First-principles data

La-Ga-Al compound LaGa$_{2}$Al$_{2}$ (I4/mmm, tetragonal), point defect Ge$_\text{Al}$, Ge doping level: 5.56% by r²SCAN -> a 4.293 Å, length of lattice vector c 11.03 Å, average nearest-neighbor distance at the 4-coordinate dopant site 2.635 Å, change in cell volume per atom 0.277 %
WAlO4 (C2/m), Br substituting for O (site 2 of 3), 1 in 24 by HSE -> a 9.376 Å, unit-cell parameter b 5.729 Å, length of lattice vector c 4.688 Å, average nearest-neighbor distance at the 3-coordinate dopant site 2.367 Å, change in cell volume per atom 6.082 %
Mn-Fe-Al compound Mn$_{2}$Fe$_{3}$Al$_{3}$ (Immm, orthorhombic) by GGA-PBEsol -> a 2.800 Å, unit-cell parameter b 3.947 Å, length of lattice vector c 16.08 Å, crystallographic density D$_{x}$ 6.699 g/cm³, nearest-neighbor distance averaged over all atoms 2.362 Å, average distance d$_{avg}$ from Mn to the 14 nearest atoms 2.580 Å
Ta$_{2}$NbB$_{6}$ (tantalum niobium boride) (P$\bar{3}$1m, trigonal), point defect Pb$_\text{Ta}$, 1 of 6 replaced by r²SCAN -> a 5.336 Å, length of lattice vector c 3.504 Å, average nearest-neighbor distance at the 12-coordinate dopant site 2.581 Å, change in cell volume per atom 4.898 %